First-principles data

* pristine monoclinic HfO₂(001), surface Hf atom (bonded to 5 O and H, and to C of the adsorbate; 0.8 Å below the adsorbate-free surface's top heavy atom) beside intact adsorbed GaEt3, coverage 0.95 × 10¹⁴ cm⁻²: HSE06 ΔSCF on r2SCAN+rVV10 geometries (remark: its lab check passed, but had no case like this; the surface is metastable, as it has a lower form; its calibration, in a metal, may not carry over; less sure for a transition metal in a compound) Hf 4f7/2 core ionization energy (relative to the vacuum level of the surface with no adsorbate, calibrated using one experimental peak) 22.18 eV